First-principles data

At the LDA level, a neutral In vacancy (site 8 of 8) in In4P3As (Pm) (32-atom cell, from the pure elements) (remark: doubtful: it includes the strain energy of another functional's geometry) shows a defect formation energy of 3.87 eV.
According to PET-OMat-S (machine-learned potential), a neutral Nb_Ti center in TiNbAu (P4/nmm) (24-atom cell, chemical potentials of the pure elements) has a defect formation energy of 0.49 eV.
At the r²SCAN+SOC level, a neutral V_Sb center in Zr₂Sb (I4/mmm) (30-atom simulation cell, Zr-rich chemical potentials) (remark: doubtful: it includes the strain energy of another functional's geometry) shows a defect formation energy of 2.44 eV.
At the PET-OMat-S+D3(BJ) (machine-learned potential) level, a neutral B-on-N antisite in CaB2N4H16 (C2/m) (69-atom cell, from the pure elements) shows a defect formation energy of 0.42 eV.